{"formula": "HgPt(20-21) surface", "sg": "P6/mmm", "xc": "r2SCAN", "work function Φ [eV]": 4.94}
{"formula": "MnHfAs(210) surface", "sg": "Pnma", "xc": "r2SCAN", "work function Φ [eV]": 4.01}